DFT (r2SCAN) predicts that tetragonal Ta₅Ge₃ (I4/mcm) has a compression modulus of 215 GPa.
r²SCAN+rVV10 gives tetragonal Hg₃Mn₂Se₅ (I4̄m2) a net spin moment of 0.00 μ_B/atom.
DFT (r2SCAN) gives trigonal BaZnSe₂ (P3₁21) a net spin moment of 0.00 μ_B/atom.
hybrid DFT (HSE06) predicts that orthorhombic RuI₃ (Pmmn) has a calculated E_gap of 1.03 eV.
r²SCAN+U gives Mn2Si2O7 (Cm) a mass per unit volume of 3.79 g/cc.
r²SCAN+rVV10 predicts that orthorhombic K₂PtAs₂ (Cmmm) has a maximum on-site magnetic moment of 0.06 Bohr magnetons, a magnetisation μ0M of 0.03 T and a magnitude of the spin polarisation of the Fermi-level density of states of 2 %.
r²SCAN+rVV10 predicts that K2PdI4 (P4/mmm) has a mass per unit volume of 4.05 g/cc, a formation energy with respect to competing phases of 34 meV atom⁻¹ and an atomisation energy per atom of 2.78 eV per atom.
DFT (PBE) gives tetragonal MgAl₂Se₄ (I4̄) a mass per unit volume of 3.57 g/cc, a formation energy with respect to competing phases of -15 meV atom⁻¹ and an atomisation energy per atom of 3.68 eV per atom.
r²SCAN+rVV10 gives monoclinic AgBiOBr₂ (P2₁/m) a net spin moment of 0.00 μ_B/atom.
DFT (PBE) gives orthorhombic Fe₃Co₂ (Pnma) an average volume per atom of 11.5 A^3/atom.
DFT (PBE) gives NaTiSi2O6 (C2/c) a maximum on-site magnetic moment of 0.65 Bohr magnetons, a magnetisation μ0M of 0.10 T and an energetic preference for ferromagnetism over the lowest-lying alternative ordering of 1 meV per magnetic atom.
DFT (r2SCAN) gives orthorhombic BaTa₂Se₄ (Cmm2) an average volume per atom of 25.1 A^3/atom.